monoclinic Pb5ZnS5Te [Cm]
functional: PET-OMat-S (machine-learned potential)
cell volume per atom: 28.7 Å³ per atom